First-principles data

Formula & Space group & System & Functional & Remark & Result \\
\hline
Si & - & lithium in an interstitial position next to a substitutional gold impurity (Li$_\text{i}$–Au$_\text{Si}$), charge -1, spin 1/2, about C1 symmetry, nucleus: Si with 4 Si at 2.36 to 2.37 Å, 5.85 Å from the atom with the most spin & PBEsol on HSE06 geometries & - & net spin on the atom (in its Voronoi cell) 0.035 electrons \\
amorphous InGaZnO_x (In/Ga/Zn molar ratio 2/1/3) & - & O atom (neighbours Ga at 1.82 Å (which has 4 O), Zn at 1.95 Å (5 O), Zn at 2.06 Å (4 O), In at 2.14 Å (6 O)), non-defective cell, melt-quench realization 5 & r2SCAN ΔSCF & not checked against measurements; a learned potential made the glass & core-level O 1s binding-energy shift (relative to its element's mean in the defect-free film) 0.26 eV \\
dangling bond on a silicon atom with two Si and one O nearest neighbors, in the vicinity of the Al$_2$O$_3$/Si(001) interface & - & 0.6 Å into the Si from interface 1, the upper (001) face of Si against Al2O3, total charge 0, reaction: among the atoms of Si-H + HCl, a step that breaks Si-H and O-H and forms Si-Cl, Al-O and H-H & HSE06 & one path at one site in one model; not checked against measurements & energy of the initial state relative to the neutral passivated site alone and HCl in the gas 0.19 eV \\
the reaction Al(dmap)(CH3)* → Al(CH3)* + dmap* on Al-terminated NiAl(100) & - & dmap: 1-dimethylamino-2-propoxide & r2SCAN+rVV10//rev-vdW-DF2 & the same calculation in rev-vdW-DF2 missed its lab check; the barrier may be far too high, as the path may not begin at the reactant's lowest pose; DFT didn't follow the whole path & activation barrier from the adsorbed reactant 0.64 eV \\
intermediate of the gas-phase ligand exchange Nb((CH3)3CN)(N(CH3)2)3 + SiH2I2 → Nb((CH3)3CN)(N(CH3)2)2I + SiH2IN(CH3)2 & - & singlet state, after bond formation but before bond cleavage & PW6B95-D3(BJ)//ωB97X-D3(BJ) & not checked against measurements & enthalpy at 298 K relative to the separated reactants -55.3 kJ/mol \\
reaction Rh(EtCp)(chd)* → Rh(cyclo[C(CHCH3)CHCHCHCH])(chd)* + H* on Rh(111) precovered with 7.6 O per nm² & - & 1.57 nm² cell, chd: 1,3-cyclohexadiene & harmonic transition-state theory on RPBE//rev-vdW-DF2 & the layer has a lower arrangement that the search missed; the barrier may be too high, as the path starts above the reactants' lowest state; counts from the reactant's rearranged layer; the top may be too high, as its layer is in a higher form than the reactant's; the search may have missed a lower arrangement of the layer; any barrier to entering the layer is left out; may be too fast, as any rise to the separated fragments isn't counted & log10 of the reaction probability per collision from the gas (300 °C, if the layer doesn't block it) -22.7 \\
pristine AlN(10-10) & - & Cl atom (bonded to Ta) of intact adsorbed TaCl5, coverage = 1.08/nm2 & HSE06 ΔSCF on r2SCAN+rVV10 geometries & its lab check passed, but had no case like this; partly dissociated, with a bond stretched by over 18%; at best metastable, as a reacted form is lower & core-level Cl 2p3/2 binding energy (from the vacuum level of the adsorbate-free surface, calibrated to one measured line) 203.23 eV \\
amorphous In-Ga-Zn oxide (In:Ga:Zn = 1:3:6) & - & O atom (bonded to 1 Ga and 3 Zn; 3.18 Å from the defect) at interstitial H (charge -1; as a hydroxyl; nearest metals Zn at 2.6 Å, Zn at 2.6 Å, Zn at 2.6 Å, Ga at 2.7 Å and Zn at 2.7 Å) & LAK on r2SCAN geometries & such values missed their lab check; a learned potential made the glass; metals trap two of the electrons, and in HSE06 such forms are almost never as stable as charge +1; includes a lasting rearrangement of the glass; the sign means little, as η is near 1 & quadrupole coupling C_Q of ¹⁷O 3.43 MHz \\
reaction Mo2N(s) + MoO2Cl2(g) → MoCl2(s) + MoO2(s) + MoN(s) & - & - & optB88-vdW//rev-vdW-DF2 & this method missed its lab check, putting depositions too far uphill & electronic reaction energy -2.72 eV; reaction free energy with each gas at 1 bar (200 °C) -1.46 eV; reaction free energy with each gas at 1 bar (300 °C) -1.22 eV; reaction free energy with each gas at 1 bar (400 °C) -0.97 eV \\
TaSi2 & P6222 & Rh migration by the vacancy mechanism, on Si's site, paired with a vacancy of Si, rich limits set by the pure elements or spontaneous vacancies, ignoring other compounds & PBEsol on r2SCAN geometries & the same calculation in r2SCAN missed its lab check; diffusion in real samples may be far faster & activation energy of diffusion with equilibrium vacancies (Ta-rich) 2.14 eV; activation energy of diffusion with equilibrium vacancies (Si-rich) 3.02 eV \\
TiC & #225 & vacancy-mediated iron diffusion, on the C sublattice, in a pair with one C vacancy & PBEsol on r2SCAN geometries & - & magnetic moment of Fe (at the transition state) 0 μB \\
CuAl2 & I4/mcm & randomly placed Mo atoms on Al sites, 11.9 per 100 lattice sites, or 18% of the Al sites, atoms at rest, averaged over directions & r2SCAN + Kubo-Greenwood on PBEsol geometries & a cell changed shape, which a film might not allow & residual resistivity 138 μΩ cm; residual resistivity per defect concentration 12 μΩ cm per % of sites \\
Be/Hf co-substituted AlN in the layered hexagonal phase, kept flat, with cation-site fractions of 8.33% and 8.33%, respectively & - & stress-free, Al$_{40}$Be$_4$Hf$_4$N$_{48}$ SQS supercell, one configuration & HSE06 on r2SCAN+rVV10 geometries & not checked against measurements & energy relative to the wurtzite phase 171.7 meV per formula unit \\
GaN & - & scandium substitutional on gallium next to a boron substitutional on gallium (Sc$_\text{Ga}$–B$_\text{Ga}$), charge +1, spin 1/2, about Cs symmetry, nucleus: N with 3 Ga at 1.94 to 1.96 Å, with the most spin & HSE06 & - & net p spin on the atom (in its PAW sphere) 0.530 electrons \\
OH-terminated α-cristobalite SiO$_2$(101) with 4.9 single Si-OH groups per nm² & - & band of the Si-O stretch of OH bonded to Si (mixed with the bend of OH bonded to Si; motion of the slab's own bonds; the lower in wavenumber of 2 such; one mode per cell) at the reacting site after the step O-HfCl3* + iPrOH → O-HfCl2(OiPr)* + HCl (earlier: HfCl4 binds at O-H and loses Cl as HCl), computational cell 1.6 nm² in area & rev-vdW-DF2 & such values missed their lab check in r2SCAN+rVV10; the product may have lower forms & harmonic wavenumber 903 cm-1 \\
Mo3Al & Pm-3n & Ti migration by the vacancy mechanism, on Mo's site, paired with a vacancy of Mo, rich limits set by the pure elements or spontaneous vacancies, ignoring other compounds & RPBE on r2SCAN geometries & the same calculation in r2SCAN missed its lab check; an upper bound; diffusion in real samples may be far faster & activation energy of diffusion with equilibrium vacancies (Mo-rich) 6.24 eV; activation energy of diffusion with equilibrium vacancies (Al-rich) 5.93 eV \\